Computed values

According to DFT (r2SCAN), PrAlO3 [I4/mcm, tetragonal] has a heat of formation of -3.6 eV/atom.
At the DFT (r2SCAN) level, Ta12Nb12In7C12 [R3m, rhombohedral] shows a heat of formation of -0.6 eV/atom.
At the r2SCAN+rVV10 level, ordered In0.5Ga0.5As [Pna21, orthorhombic] shows a heat of formation of -0.4 eV/atom.
According to DFT (r2SCAN), Ir5Ge [C2/m, monoclinic] has a heat of formation of 0.1 eV/atom.
At the DFT (r2SCAN) level, MgNb3Ru4 [I4/mmm, tetragonal] shows a heat of formation of -0.4 eV/atom.
At the DFT (r2SCAN) level, Sc4Ir7As6 [Im-3m, cubic] shows a heat of formation of -0.8 eV/atom.
According to DFT (r2SCAN), NiBe16Si16As32 [P1, triclinic] has a heat of formation of -0.3 eV/atom.
At the r2SCAN+rVV10 level, TlInTeO6 [P42nm] shows a heat of formation of -1.3 eV/atom.
According to r2SCAN+U, Sr3Fe2TiO9 [P4/mmm, tetragonal] has a heat of formation of -2.6 eV/atom.
According to r2SCAN+rVV10, CsSc12Hf8B4S18 [Pmm2, orthorhombic] has a heat of formation of -1.8 eV/atom.
At the r2SCAN+rVV10 level, Pb2MgCl6 [P-3, trigonal] shows a heat of formation of -1.7 eV/atom.
At the DFT (r2SCAN) level, NbOsIrZn [F-43m] shows a heat of formation of -0.4 eV/atom.